In3Ir2 in P-3m1, trigonal by r2SCAN+SOC → formation enthalpy -0.21 eV/atom
Ni2TiTaSr2As4 in C222, orthorhombic by LDA (remark: doubtful: it includes the strain energy of another functional's geometry) → formation enthalpy -0.77 eV/atom
Ge2Sn2SeSTe2 in Pm, monoclinic by GGA-PBEsol → formation enthalpy -0.26 eV/atom
AuCoO2 in R-3m by r2SCAN+rVV10 → formation enthalpy -0.98 eV/atom
SnMg2SiAs4 in I-4, tetragonal by r²SCAN → formation enthalpy -0.42 eV/atom
ZnMg2N2 in I4/mmm, tetragonal by HSE06 → formation enthalpy -0.46 eV/atom
WMoCr4S4Se8 in Cm, monoclinic by r2SCAN+rVV10 (remark: doubtful: it includes the strain energy of another functional's geometry) → formation enthalpy -0.63 eV/atom
Ir4V3Nb in I4/mmm, tetragonal by RPA@r2SCAN → formation enthalpy -0.54 eV/atom
Zn2Rh5Ti in I4/mmm, tetragonal by HSE06 (remark: doubtful: it includes the strain energy of another functional's geometry) → formation enthalpy -0.63 eV/atom
Ag5Cu4 in P31m by optB88-vdW (remark: doubtful: it includes the strain energy of another functional's geometry) → formation enthalpy 0.11 eV/atom
SrZnRhSn2 in P4/nmm by GGA-PBEsol → formation enthalpy -0.53 eV/atom
Mo4AlSi3Ge4 in Imm2 by PET-MAD-S 1.6 (machine-learned potential) → formation enthalpy -0.26 eV/atom